Computed values

| compound | space group | theory | density ρ [g/cm^3] | energy relative to the most stable decomposition products [meV atom⁻¹] | cohesive energy [eV per atom] | electronic density of states at the Fermi level N(EF) [per eV per atom] |
|---|---|---|---|---|---|---|
| Ga3PdZr2 | #8 | r2SCAN | 7.89 | 14 | 4.72 | 0.43 |